DFT results

1. Zn5Pd (#189): r2SCAN resistivity at 300 K of a square wire 8 nm wide in r2SCAN, with any correction for spin-orbit coupling 15.5 μΩ cm, Drude lifetime of the electrons at 300 K in r2SCAN, with any correction for spin-orbit coupling 11.5 fs, phonon-limited resistivity at 77 K by Ziman's formula in r2SCAN, with any correction for spin-orbit coupling 1.19 μΩ cm, plasma energy in r2SCAN, with any correction for spin-orbit coupling 8.02 eV, rise of the phonon-limited resistivity with temperature at 300 K in r2SCAN, with any correction for spin-orbit coupling 0.353 % per K, ratio of the highest to the lowest resistivity by direction 1.30